Simulation summary

When Ca₂ScBiO₆ (space group Fm3̄m, #225) (in the unit cell of Sr₂ScBiO₆) is calculated with PBEsol, the calculated band gap is 2.06 eV.
When cubic CsHgCl3 (space group Pm-3m) is calculated with LDA, the calculated band gap is 0.00 eV.
When Ba₂CdN₂ (space group I4/mmm, #139) (uniaxial strain ε = +0.5% along [110]) is calculated with HSE06@PBE, the calculated band gap is 1.12 eV.
We ran SOGGA on SrNiF₄ (space group Cmcm, #63) (in the unit cell of SrHgF₄) and found that its calculated band gap is 0.50 eV.
As measured, CoPt (phase not stated) has a band gap of 0 eV (metallic, no gap). We ran SOGGA on L10 CoPt and found that its calculated band gap is 0.00 eV.
We ran HSE06 on CsGeSbI6 (space group P-31m) and found that its calculated band gap is 0.71 eV.
When Pb2Cd2S3Se (space group R3m) is calculated with HSE06, the calculated band gap is 1.30 eV.
We ran r2SCAN+SOC on SrMgAg₂In₂ (space group P3̄m1, #164) and found that its calculated band gap is 0.00 eV.